Computed values

Formula & Space group & Functional & Remark & Formation energy [eV per atom] \\
\hline
In$_2$GaP$_2$As & Imm2, orthorhombic & PET-OMat-S (machine-learned potential) & - & -0.3 \\
CS$_2$ & Pnma, orthorhombic & r²SCAN+rVV10 & - & 0.2 \\
strontium cobalt gallium oxide (SrCoGaO$_6$) & P$\bar{3}$1m, trigonal & PBEsol & - & -1.3 \\
Te$_2$AsPCl$_2$ & Cm, monoclinic & LDA & doubtful: it includes the strain energy of another functional's geometry & -0.4 \\
CdZn$_4$S$_3$Te$_2$ & Imm2, orthorhombic & PET-OMAD-S (machine-learned potential) & - & -0.6 \\
TiIrCoAl intermetallic & F$\bar{4}$3m, cubic & LDA & - & -0.8 \\
HgZn6Se7 & R3m & r2SCAN & - & -0.7 \\
ZrNH & P4222 & PBEsol & - & -1.0 \\